Computed values

crystal	symmetry	system	method	result
rutile-type CoF2	-	(001) plane strained biaxially by +1.6%, remaining dimensions unchanged	PBEsol	mean distance to the nearest neighbour 2.011 Å; shortest distance from Co to its first shell of neighbours 2.011 Å; longest distance from Co to its first shell of neighbours 2.060 Å
ScSbS3	-	sheet	PBEsol	mean distance to the nearest neighbour 2.585 Å; height between the outermost atoms 6.133 Å; lattice constant a 3.778 Å; mean distance from the S site to its first shell of neighbours 2.675 Å
In5GaSb6	Pm	uniaxial ε_[010] = +2.4%, ε_⊥ = 0	PBEsol	mean distance to the nearest neighbour 2.784 Å; shortest distance from In to its first shell of neighbours 2.816 Å; longest distance from In to its first shell of neighbours 2.865 Å
LiAg	R-3m	constrained to the LiCu lattice	PBE	mean distance to the nearest neighbour 2.617 Å; mean distance from the Ag site to its 12 nearest neighbours 2.631 Å
MgZn2O3	Imm2	+3.6% shear strain between [001] and [100]	PBE	mean distance to the nearest neighbour 1.989 Å; shortest distance from O to its first shell of neighbours 1.974 Å; longest distance from O to its first shell of neighbours 2.016 Å
SnGeS2	Pmc21	on the lattice of PbGeS2	rev-vdW-DF2	mean distance to the nearest neighbour 2.512 Å; mean distance from the Sn site to its 8 nearest neighbours 3.111 Å
Ga2Al2AsSb3	Pm	constrained to the Ga2Al2PSb3 lattice	PBEsol	mean distance to the nearest neighbour 2.543 Å; mean distance from the As site to its 4 nearest neighbours 2.487 Å
GeTe	-	sheet	PBEsol	mean distance to the nearest neighbour 2.701 Å; height between the outermost atoms 3.039 Å; lattice constant a 4.173 Å; lattice constant b 4.236 Å; mean distance from the Te site to its 3 nearest neighbours 2.810 Å